amorphous phase of InGaZnO4 (270 K/ps quench), O atom (bonded to 1 In and 3 Zn at 1.93 to 2.34 Å), defect-free, melt-quenched sample 6 / r2SCAN meta-GGA (remark: such values missed their lab check; a learned potential made the glass) / NQCC C_Q for ¹⁷O 2.70 MHz / EFG asymmetry parameter η 0.36
a-SiO2 surface at a coverage of 4.1 OH/nm², band of the C-C stretch of CH bonded to two C (mixed with the bend of CH bonded to two C; the 2nd highest in wavenumber of 4 such; one mode per cell) at the reacting site after the step O-H* + SiPh(OMe)3 → O-SiPh(OMe)2* + MeOH, cell area 1.5 nm² / DFT (PBEsol) (remark: not checked against measurements; one small patch, and a learned potential made the glass; the product may have lower forms; rough, from few k-points) / infrared band strength per cell, summed over the two in-plane axes 0.7 km/mol
amorphous Al2O3 with 7.2×10¹⁴ OH/cm², reaction O-H* + Mo(NtBu)2(NMe2)2 → O-Mo(NtBu)2(NMe2)* + HNMe2 (Mo(NtBu)2(NMe2)2 = bis(tert-butylimido)bis(dimethylamido)molybdenum) at a full inhibitor layer of (dimethylamino)trimethylsilane (bound by SiMe3(NMe2) + H* → SiC3H9* + C2H7N; 2.7 per nm²), in-plane cell area 1.11 nm², pressure of the gas 10 Pa / transition-state theory on optB88-vdW//r²SCAN+rVV10 (remark: not checked against measurements; crowded by its periodic images; one patch of a glass that a learned potential made; the slab has a lower form; with estimated vibrations) / log10 of the net rate per site in s⁻¹ at 150 °C, ignoring competing reactions -25.5 / log10 of the net rate per site in s⁻¹ at 250 °C, ignoring competing reactions -21.7 / log10 of the net rate per site in s⁻¹ at 350 °C, ignoring competing reactions -19.2
amorphous HfO2 with 6.7×10¹⁴ OH/cm², reaction O-H* + Ru(chd)(CO)3 → O-Ru(CO)3(chd·H)* (Ru(chd)(CO)3 = tricarbonyl(1,3-cyclohexadiene)ruthenium), in-plane cell area 1.19 nm², pressure of the gas 10 Pa / transition-state theory on ωB97M-V//r²SCAN+rVV10 (remark: r2SCAN+rVV10 missed its lab check on sticking probabilities; a lower path may exist; one patch of a glass that a learned potential made; with estimated vibrations) / log10 of the rate constant from the adsorbed state in s⁻¹ at 250 °C -9.9